Ca4N4SeS [#5] / r2SCAN+SOC / density of states within about 0.4 eV of the Fermi level: 0.523 states/eV per atom
Ru6Zn4SiGe [#12] / r2SCAN / density of states within about 0.4 eV of the Fermi level: 0.938 states/eV per atom / highest zone-centre vibration of the computed cell: 366.5 cm⁻¹ / energy of mixing from Ru3Zn2Si and Ru3Zn2Ge in the Cmmm structure: 2.501 meV/atom
Ga2B2N2SbAs [#8] / optB88-vdW / density of states within about 0.4 eV of the Fermi level: 0.083 states/eV per atom
CoAl [#198] / LDA / density of states within about 0.4 eV of the Fermi level: 0.950 states/eV per atom